DFT results

1. Sr2IrO3 in Immm: HSE (remark: doubtful: it includes the strain energy of another functional's geometry) ΔE_f -2.00 eV atom⁻¹
2. Rh₃Ga in Pm3̄m: AM05 (remark: doubtful: it includes the strain energy of another functional's geometry) ΔE_f -0.26 eV atom⁻¹
3. beta-TaNO in P2₁/c: vdW-DF-cx ΔE_f -2.11 eV atom⁻¹
4. NaScAs2O7 in C2: HSE ΔE_f -2.06 eV atom⁻¹
5. Ti₅AlSb₂ in I4/mcm: PET-OMAD-S (machine-learned potential) ΔE_f -0.55 eV atom⁻¹
6. ordered FeSi₀.₂₅Ge₀.₇₅ in Im3̄m: r²SCAN ΔE_f 0.18 eV atom⁻¹
7. MoCu₅ in R32: PET-OMat-S (machine-learned potential) ΔE_f 0.29 eV atom⁻¹
8. W2MoSiC4 in P3m1: SevenNet-l3i5 (machine-learned potential) ΔE_f 0.31 eV atom⁻¹
9. BeCd₃Te₄ in I4̄2m: r²SCAN+SOC (remark: doubtful: it includes the strain energy of another functional's geometry) ΔE_f -0.51 eV atom⁻¹
10. Sc₂HfZr₂Co₂ in P1: GGA-PBEsol ΔE_f -0.24 eV atom⁻¹
11. Ti6SnPb in F4132: r²SCAN ΔE_f -0.24 eV atom⁻¹
12. Ti2Ru6B in Fm-3m: LAK (remark: doubtful: it includes the strain energy of another functional's geometry) ΔE_f -0.34 eV atom⁻¹
13. Zr6RuTe2 in P-62m: rSCAN (remark: doubtful: it includes the strain energy of another functional's geometry) ΔE_f -0.68 eV atom⁻¹
14. La₈Al₂Ge in C2/m: MACE-MPA-0 (machine-learned potential) ΔE_f -0.30 eV atom⁻¹
15. ordered GeS₀.₅Se₁.₅ in P1̄: rev-vdW-DF2 ΔE_f -0.16 eV atom⁻¹
16. ordered ZnSn₀.₂₅Ge₀.₂₅Si₀.₅As₂ in P1: GGA-PBEsol ΔE_f -0.10 eV atom⁻¹